Calculated properties

The (11-20) surface plane of Co2AgAl [P-6m2, hexagonal] (d_slab = 4.0 Å) was studied in HSE (remark: doubtful: the run may have ended in a false, metastable or unconverged electronic or spin state), where its magnetic moment equals 1.00 μ_B/atom.
Within HISS, the (100) surface plane of InGaPAs [Pmm2, orthorhombic] (d_slab = 10.1 Å) (remark: doubtful: it includes the strain energy of another functional's geometry) is found to have a γ_surf of 0.71 J/m^2.
Within GW (G0W0 from r²SCAN), a neutral S-on-Pb antisite in PbCdSnS3 [P3m1] (24-atom cell) is found to have a calculated widest band gap in the vicinity of the Fermi level of 1.268 eV and a calculated electronic gap between occupied and empty levels of 1.268 eV.
The (100) surface plane of Au3SnSb2 [I4/mmm, tetragonal] (d_slab = 8.0 Å) was studied in HISS, where its calculated bandgap equals 0.00 eV.
A neutral Ca vacancy (20-fold site) in Ca3Pt7Al2 [C2/m] (36-atom cell, from the pure elements) was studied in GGA-PBEsol, where its formation enthalpy equals 2.71 eV.
Au3Cu7Ga4 [P-1, triclinic] was studied in r²SCAN, where its D(E) averaged from about 0.4 eV below to about 0.4 eV above EF equals 0.283 states/eV per atom.
The (100) surface plane of MgScHf [P4/nmm, tetragonal] (d_slab = 11.1 Å) was studied in r²SCAN+SOC, where its D(E) averaged from about 0.2 eV below to about 0.2 eV above EF equals 1.010 states/eV per atom.
Within DFT-LDA, the (100) surface plane of PdPtGe [I-4m2, tetragonal] (d_slab = 6.0 Å) (remark: doubtful: it includes the strain energy of another functional's geometry) is found to have a γ_surf of 1.59 J/m^2.
Within vdW-DF3-opt1, the Te(B) defect in AlB2-type HfB2 [P6/mmm, hexagonal] (1/16 substitution) (remark: doubtful: it includes the strain energy of another functional's geometry) is found to have a ΔE_sub of 9.96 eV.
Within r²SCAN, Al3Pt2 [P-3m1] is found to have a D(E) averaged from about 0.4 eV below to about 0.4 eV above EF of 0.180 states/eV per atom.
A (010) film of La6Ag5Al (about 8 Å thick ({110} on the underlying cubic axes), with Au for the outermost Ag) was studied in r²SCAN, where its D(E) averaged from about 0.2 eV below to about 0.2 eV above EF equals 0.868 states/eV per atom.
Within r²SCAN, Re substituting for Sn in diamond cubic Sn (1 in 32) (remark: doubtful) is found to have a D(E) averaged from about 0.4 eV below to about 0.4 eV above EF of 0.228 states/eV per atom.
The Ni(Pb) defect in rock-salt PbSe [Fm-3m, cubic] (1/16 substitution) was studied in GGA-PBEsol, where its ΔE_sub equals 2.16 eV.
Within HSE, YGe2NbO6 [Amm2, orthorhombic] is found to have a mean atomic volume of 15.2 Å^3/atom.
Within DFT-LDA, Ta3NiS6 [P6322, hexagonal] is found to have a D(E) averaged from about 0.4 eV below to about 0.4 eV above EF of 0.566 states/eV per atom, a spin polarisation in the vicinity of the Fermi level of -3.41 % and a largest single-site spin moment (m_max) of 0.542 Bohr magnetons.
Within r²SCAN+SOC, the neutral V(Mg) defect (site 2 of 2) in Mg3La4 [Cmmm, orthorhombic] (supercell of 28 atoms, under magnesium-rich conditions) (remark: doubtful: it includes the strain energy of another functional's geometry) is found to have a formation enthalpy of 0.97 eV.